Computed values

- gallium ruthenium oxide GaRuO4 (Cmmm), gap: HSE06, wavelength: 332, period: 134, width: 40, height: 201: Meep, on r2SCAN wire-grid polarizer extinction ratio at 332 nm 12.1 dB, pass-axis transmittance of the wire grid at 332 nm 59 %